Calculated properties

| compound | symmetry | case | functional | result |
|---|---|---|---|---|
| monoclinic Y₂ZnMnO₆ | C2/m, #12 | point defect Fe_Mn, 1 of 4 replaced | r2SCAN meta-GGA | calculated energy gap between occupied and unoccupied states 0.499 eV |
| rhombohedral CsReF₆ | R3̄, #148 | (112̄0) surface, 12.1-Å-thick slab | DFT (PBEsol) | average nearest-neighbor distance ⟨dNN⟩ 2.036 angstrom; vertical distance between the film's topmost and bottommost nuclei 10.81 angstrom; shortest interatomic contact 1.865 angstrom |